At the r2SCAN level, Au4InMg2Y (space group R-3m) shows an ε_2 at 0.5 eV excluding the intraband (Drude) term of 74, an ε_2 at 0.75 eV excluding the intraband (Drude) term of 53, an ε_2 at 1 eV excluding the intraband (Drude) term of 43, an ε_2 at 1.25 eV excluding the intraband (Drude) term of 39, an ε_2 at 1.5 eV excluding the intraband (Drude) term of 24 and an ε_2 at 2 eV excluding the intraband (Drude) term of 16.